Simulation summary

With r2SCAN, we obtain for MoRh$_2$Al (No. 139) a DOS near E$_F$ (about ±0.2 eV) of 0.622 states/eV per atom, an average v$_F$ of 3.354 10⁵ m/s, a spin polarisation in the vicinity of the Fermi level of 60.16 % and a largest on-site spin moment of 0.767 Bohr magnetons. Calculations on BaLaCu$_2$Ge$_2$ (No. 99) with r²SCAN+SOC yield a DOS near E$_F$ (about ±0.2 eV) of 0.417 states/eV per atom. With PBEsol, we obtain for B19 WIr (No. 51) (+1.5% biaxial strain in the (100) plane) a DOS near E$_F$ (about ±0.2 eV) of 0.642 states/eV per atom, an average v$_F$ of 5.534 10⁵ m/s, an E(ε) − E(0) of 14.01 meV atom⁻¹ and an average in-plane normal stress (+ tensile, − compressive) of 9.830 GPa. Calculations on Ta$_2$WGe$_6$ (No. 21) with HISS yield a DOS near E$_F$ (about ±0.2 eV) of 0.175 states/eV per atom. Calculations on HfMo2Si2C5 (P3m1) (on the lattice of TiMo2Si2C5) with vdW-DF-cx yield a DOS near E$_F$ (about ±0.2 eV) of 0.353 states/eV per atom. Calculations on V$_5$RuGe$_2$ (No. 115) with optB86b-vdW yield a DOS near E$_F$ (about ±0.2 eV) of 0.542 states/eV per atom. Calculations on Sn2GeSi (Cm) with HSE06 yield a DOS near E$_F$ (about ±0.2 eV) of 0.325 states/eV per atom. Calculations on CaAg2AlS4 (I-42m) with r2SCAN (remark: doubtful: the average over energy may be far from the value at the Fermi level itself, and can even change the other way) yield a DOS near E$_F$ (about ±0.2 eV) of 0.325 states/eV per atom. With r2SCAN, we obtain for Zr$_4$NiCu (No. 97) a DOS near E$_F$ (about ±0.2 eV) of 1.004 states/eV per atom. With rSCAN, we obtain for D022 TaAl3 (I4/mmm) (+2.25% shear strain between [100] and [001]) a DOS near E$_F$ (about ±0.2 eV) of 0.149 states/eV per atom, an E(ε) − E(0) of 2.792 meV atom⁻¹ and a shear component of the stress tensor of 2.549 GPa. Calculations on TiAlC (No. 129) with TM yield a DOS near E$_F$ (about ±0.2 eV) of 0.475 states/eV per atom. With SG4, we obtain for PtAu (No. 194) a DOS near E$_F$ (about ±0.2 eV) of 0.599 states/eV per atom, an average v$_F$ of 6.144 10⁵ m/s and an E − E(CuPt-type) of 17.36 meV atom⁻¹. Calculations on FeB-type titanium monosilicide with r²SCAN+D3(BJ) yield a DOS near E$_F$ (about ±0.2 eV) of 0.267 states/eV per atom. With rVV10, we obtain for Sn$_2$TaSe$_4$Te$_2$ (No. 12) (+0.5% biaxial strain in the (001) plane) a DOS near E$_F$ (about ±0.2 eV) of 0.504 states/eV per atom, an E(ε) − E(0) of 0.228 meV atom⁻¹ and an average in-plane normal stress (+ tensile, − compressive) of 0.240 GPa. Calculations on Cs2KPdCl5F (Cm) with vdW-DF2 (remark: doubtful: the average over energy may be far from the value at the Fermi level itself, and can even change the other way) yield a DOS near E$_F$ (about ±0.2 eV) of 0.522 states/eV per atom. With r2SCAN, we obtain for CaAuSb (No. 186) (+2.4% uniaxial strain along [1-100], other dimensions held) a DOS near E$_F$ (about ±0.2 eV) of 0.035 states/eV per atom, an E(ε) − E(0) of 5.964 meV atom⁻¹ and a σ (uniaxial, tension positive) of 3.071 GPa. Calculations on L12 MnNi$_3$ (No. 221) (-1% uniaxial strain along [110]) with HSE12s yield a DOS near E$_F$ (about ±0.2 eV) of 0.283 states/eV per atom, a spin polarisation in the vicinity of the Fermi level of -9.30 % and a largest on-site spin moment of 4.352 Bohr magnetons. Measurements on unstrained MnNi3 (Pm-3m) find an ordered moment of 3.18 μB (for Mn, ordered alloy, average Mn moment). With vdW-DF-C09, we obtain for Zr2NbN3 (Immm) a DOS near E$_F$ (about ±0.2 eV) of 0.346 states/eV per atom. Calculations on Zr6InSi (Pm-3) with r2SCAN yield a DOS near E$_F$ (about ±0.2 eV) of 1.239 states/eV per atom. Calculations on Ti$_2$Ni (No. 139) with AM05 yield a DOS near E$_F$ (about ±0.2 eV) of 0.766 states/eV per atom and an average v$_F$ of 3.364 10⁵ m/s. With LDA, we obtain for CoNi$_2$Ga$_3$ (No. 123) a DOS near E$_F$ (about ±0.2 eV) of 0.553 states/eV per atom. With HSE12s, we obtain for CsCl-type RhHf a DOS near E$_F$ (about ±0.2 eV) of 0.733 states/eV per atom and an average v$_F$ of 6.562 10⁵ m/s. Calculations on Nb$_2$Ru$_5$Ir (No. 38) (on the lattice of V2Ru5Ir) with r2SCAN yield a DOS near E$_F$ (about ±0.2 eV) of 1.114 states/eV per atom. With HSE06, we obtain for dicalcium cuprate (No. 71) (-2% uniaxial strain along [100]) a DOS near E$_F$ (about ±0.2 eV) of 0.087 states/eV per atom, an E(ε) − E(0) of 2.903 meV atom⁻¹ and a σ (uniaxial, tension positive) of -3.797 GPa.